SiCl3OH* → SiCl3* + OH* on the Mo/Si-terminated tetragonal MoSi2(110) surface by harmonic transition-state theory on optB88-vdW//rev-vdW-DF2 (remark: the same calculation in rev-vdW-DF2 missed its lab check on barriers) => 200 °C forward rate constant, log10(k/s⁻¹) 2.6, 300 °C forward rate constant, log10(k/s⁻¹) 4.3, 400 °C forward rate constant, log10(k/s⁻¹) 5.5, base-10 logarithm of the per-site reverse rate constant in s⁻¹ at 300 °C and unit coverages 6.8, log10 of the reaction probability per incident gas molecule at 300 °C 0.0